Calculated properties

At the DFT-HSE06 level, Ta2CoAl3 in R-3m (+0.5% uniaxial strain along [11-20]) shows a lowest zone-centre optic mode frequency (negative when imaginary) of 108.1 cm-1.